Calculations on the formation of [Ge(H3SiO4)2(OH)4]²⁻ from [Ge(H2SiO4)(OH)4]²⁻ and H4SiO4 in aqueous solution (ligand, in any protonation state: silicate) with ωB97M-V/SMD//B3LYP-D4 with no outer waters (remark: not checked against measurements, and ωB97M-V/SMD's mean absolute error on binding constants is 9.3 log units) yield a log_10 K (25 °C) of 4.6 and a Δ_rG⦵(25 °C) of -26.5 kJ mol⁻¹.

With r²SCAN-D4/SMD//B3LYP-D4 with no outer waters, we obtain for ligand substitution in aqueous medium ([Mo(OH)4(H2O)2] + C6H8O7 ⇄ [Mo(C6H6O7)(OH)2(H2O)] + 3 H2O) (ligand, in any protonation state: citrate) (remark: not checked against measurements, and ωB97M-V/SMD's mean absolute error on binding constants is 9.3 log units) a log_10 K (25 °C) of 12.0.

With ωB97M-V/C-PCM//B3LYP-D4 with no outer waters, we obtain for the aqueous equilibrium [WO(OH)3(H2O)2] + C4H6O6 ⇌ [WO(C4H4O6)(OH)(H2O)] + 3 H2O (ligand, in any protonation state: L-tartrate) (remark: not checked against measurements, and ωB97M-V/SMD's mean absolute error on binding constants is 9.3 log units) a log_10 K (25 °C) of 2.7.

With r²SCAN-D4/SMD//B3LYP-D4 with 12 explicit outer waters, we obtain for the formation of [Hf(C7H4O3)(OH)4]²⁻ and 2 H2O from [Hf(OH)6]²⁻ and C7H6O3 in aqueous solution (ligand, in any protonation state: salicylate) (remark: not checked against measurements, and ωB97M-V/SMD's mean absolute error on binding constants is 2.5 log units; a structure keeps a stray imaginary mode) a log_10 K (25 °C) of 12.6.

Calculations on the aqueous complexation of [TiO(H2O)5]²⁺ by C10H16N2O8 yielding [Ti(C10H14N2O8)(H2O)2]²⁺ + 4 H2O (ligand, in any protonation state: ethylenediaminetetraacetate) with r²SCAN-D4/SMD//B3LYP-D4 with no outer waters (remark: not checked against measurements, and ωB97M-V/SMD's mean absolute error on binding constants is 9.3 log units) yield a log_10 K (25 °C) of 10.0.

Calculations on the aqueous equilibrium [Hf(OH)2(H2O)6]²⁺ + C6H5NO2 ⇌ [Hf(C6H4NO2)(OH)(H2O)5]²⁺ + 2 H2O (ligand, in any protonation state: picolinate) with PBE0-D3(BJ)/SMD//B3LYP-D4 with no outer waters (remark: not checked against measurements, and ωB97M-V/SMD's mean absolute error on binding constants is 9.3 log units) yield a log_10 K (25 °C) of 7.5.

With r²SCAN-D4/SMD//B3LYP-D4 with 12 explicit outer waters, we obtain for the formation of [Si(C2O4)3]²⁻ and 2 H2O from [Si(C2O4)2(OH)2]²⁻ and C2H2O4 in aqueous solution (ligand, in any protonation state: oxalate) (remark: not checked against measurements, and ωB97M-V/SMD's mean absolute error on binding constants is 2.5 log units) a log_10 K (25 °C) of 0.9.

Calculations on the aqueous-phase ligand exchange between [ReO3(OH)(H2O)] and C2H5NO2 yielding [ReO3(C2H4NO2)(H2O)] + H2O (ligand, in any protonation state: glycinate) with ωB97M-V/C-PCM//B3LYP-D4 with no outer waters (remark: not checked against measurements, and ωB97M-V/SMD's mean absolute error on binding constants is 9.3 log units) yield a log_10 K (25 °C) of 7.2.

Calculations on the aqueous-phase ligand exchange between [TeO(OH)2(H2O)2] and C4H6O6 yielding [Te(C4H4O6)(OH)2(H2O)2] + H2O (ligand, in any protonation state: L-tartrate) with PBE0-D3(BJ)/SMD//B3LYP-D4 with 12 explicit outer waters (remark: not checked against measurements, and ωB97M-V/SMD's mean absolute error on binding constants is 2.5 log units) yield a log_10 K (25 °C) of 3.2.

Calculations on ligand substitution in aqueous medium ([TeO(OH)2(H2O)] + C6H6O2 ⇄ [Te(C6H4O2)(OH)2] + 2 H2O) (ligand, in any protonation state: catecholate) with PBE0-D3(BJ)/SMD//B3LYP-D4 with no outer waters (remark: not checked against measurements, and ωB97M-V/SMD's mean absolute error on binding constants is 9.3 log units) yield a log_10 K (25 °C) of 4.9.

Calculations on the aqueous-phase ligand exchange between [TeO(OH)2(H2O)2] and C3H4O4 yielding [Te(C3H3O4)(OH)3(H2O)] + H2O (ligand, in any protonation state: malonate) with PBE0-D3(BJ)/SMD//B3LYP-D4 with 12 explicit outer waters (remark: not checked against measurements, and ωB97M-V/SMD's mean absolute error on binding constants is 2.5 log units) yield a log_10 K (25 °C) of 2.2.

With ωB97M-V/SMD//B3LYP-D4 with 12 explicit outer waters, we obtain for the aqueous equilibrium [Mo(OH)4(H2O)2] + C2H2O4 ⇌ [Mo(C2O4)(OH)2(H2O)2] + 2 H2O (ligand, in any protonation state: oxalate) (remark: not checked against measurements, and ωB97M-V/SMD's mean absolute error on binding constants is 2.5 log units) a log_10 K (25 °C) of 11.6 and a Δ_rG⦵(25 °C) of -66.3 kJ mol⁻¹.